Simulation summary

Q: What does r2SCAN+U give for Y2MoO5 in Pnma?
A: The electrons per atom (filled shells, Y 4d) is 1.2, the band centre from the valence band top (filled shells, Y 4d) is -4.27 eV, the electrons per atom (filled shells, Mo 4d) is 3.7, the band centre from the valence band top (filled shells, Mo 4d) is -3.83 eV, the electrons per atom (filled shells, O 2p) is 4.9 and the band centre from the valence band top (filled shells, O 2p) is -3.74 eV.

Task: estimate the r2SCAN result for K2MgPu3O12 in P-1, #2.
Answer: formation energy -2.47 eV/atom

Task: estimate the r2SCAN+rVV10 result for Pt2SnS6 in C2/m, #12.
Answer: electron mass (at 12° from [101]) 0.62 m_e, electron mass (along b) 0.63 m_e and electron mass (at 4° from [10−1]) 1.3 m_e

Task: estimate the r2SCAN result for Sc6FeBi2 in P-62m, #189.
Answer: volume 23.1 Å³/atom